DFT results

At the r2SCAN level, Sc4CNSe2 [P2/m] shows a single-crystal elastic constant C46 of 7.6 GPa. According to r2SCAN, Bi4PtRh3 [P2/m] has a modulus of elasticity in shear of 40.9 GPa, a Young modulus of 111 GPa, a Poisson's ratio of 0.35, a density of 12.9 g/cm^3, a bulk modulus under hydrostatic loading of 123 GPa and a universal anisotropic index of 0.37. At the r²SCAN+U level, Cs3V4O14Te2Cl [Pnnm] shows a number of 5p electrons per cesium atom in filled states of 6.0, a band center ε_5p − E_VBM of occupied Cs states of -7.38 eV, a number of 3d electrons per vanadium atom in filled states of 3.0, a band center ε_3d − E_VBM of occupied V states of -4.11 eV, a number of 5s electrons per tellurium atom in filled states of 1.3 and a band center ε_5s − E_VBM of occupied Te states of -9.28 eV. According to r2SCAN, Al5Ru6Cr [Cmmm] (remark: metallic, and in good metals electrons carry most of the heat) has a Pugh ratio (K/G) of 1.95, a longitudinal sound velocity of 6.88 km/s, a transverse elastic wave velocity v_t of 3.80 km/s, a Debye velocity of 4.23 km/s, a θ_D of 534 K and a κ_min of 1.4 W/(m K). At the r2SCAN level, La3CaC [P2_1/c] shows a plasma frequency of 1.23 eV, a root-mean-square Fermi velocity of 1.79 ×10⁵ m/s, a product of resistivity and mean free path of 63.6 ×10⁻¹⁶ Ω m², a minimum plasma energy ħω_p of 1.12 eV, a maximum plasma frequency of 1.42 eV and a ρλ product along the best axis of 50.1 ×10⁻¹⁶ Ω m². At the r2SCAN level, Rh5VZr6 [Immm] shows an atomic volume of 17.9 Å³/atom. According to r2SCAN, Pd2SmAs2 [I4/mmm] has a closest As–As contact distance of 2.47 Å, a NN Pd–As separation of 2.53 Å and a NN Sm–As separation of 3.24 Å. At the HSE06 level, HoSm4N5 [I4] (remark: 4f levels left out) shows a computed band-gap energy of 0.72 eV. According to r2SCAN, AlRh5Ti4 [P4/mmm] (remark: metallic, and in good metals electrons carry most of the heat) has a Pugh ratio (K/G) of 3.22, a longitudinal sound velocity of 5.88 km/s, a transverse elastic wave velocity v_t of 2.75 km/s, a Debye velocity of 3.10 km/s, a θ_D of 379 K and a κ_min of 1.1 W/(m K). At the r²SCAN+U+rVV10 level, MnGeO2Br [P2_1/m] shows an enthalpy of formation of -1.39 eV/atom. At the r2SCAN level, ZnTiZrHf [P4mm] shows a density of states at the Fermi level of 0.95 per eV per atom. According to r2SCAN, Y3CP [Cmcm] has an avg. Bader charge (Y) of 1.54 e, an avg. Bader charge (C) of -2.40 e and an avg. Bader charge (P) of -2.11 e.